Zr$_{2}$Zn$_{3}$ (space group P4/mbm), neutral zirconium self-interstitial (Zr$_{\mathrm{i}}$), 30-site supercell
functional: optB88-vdW
DOS near E$_{F}$ (about ±0.4 eV): 0.687 states/eV per atom

MgAg$_{5}$Zn$_{2}$ (space group I4/mcm), neutral zinc-site vacancy (V$_{\mathrm{Zn}}$), 32-site supercell
functional: PBEsol
DOS near E$_{F}$ (about ±0.4 eV): 0.275 states/eV per atom

CoPtSe$_{4}$, neutral cobalt-site vacancy (V$_{\mathrm{Co}}$) in a sheet, 36-site supercell
functional: r2SCAN
DOS near E$_{F}$ (about ±0.4 eV): 0.482 states/eV per atom

Ba$_{2}$Au$_{3}$Si (space group Pmm2), zinc-for-gold substitution (Zn$_{\mathrm{Au}}$) (next to 2 Si), site fraction 1/12
functional: HSE06
DOS near E$_{F}$ (about ±0.4 eV): 0.440 states/eV per atom

ScMn$_{4}$Al$_{8}$ (space group C2/m), thallium-for-aluminum substitution (Tl$_{\mathrm{Al}}$) (12-fold site), site fraction 1/16
functional: optB86b-vdW
DOS near E$_{F}$ (about ±0.4 eV): 0.699 states/eV per atom

Zr$_{3}$AlN (space group Cmcm), scandium-for-zirconium substitution (Sc$_{\mathrm{Zr}}$) (15-fold site), site fraction 1/18
functional: PBEsol
DOS near E$_{F}$ (about ±0.4 eV): 0.626 states/eV per atom

L12 NbRu$_{3}$, germanium-for-niobium substitution (Ge$_{\mathrm{Nb}}$), 25% Ge-doped
functional: optB86b-vdW
DOS near E$_{F}$ (about ±0.4 eV): 1.131 states/eV per atom

Ca$_{2}$CuZn$_{4}$Si$_{3}$ (space group C222)
functional: BEEF-vdW
DOS near E$_{F}$ (about ±0.4 eV): 0.284 states/eV per atom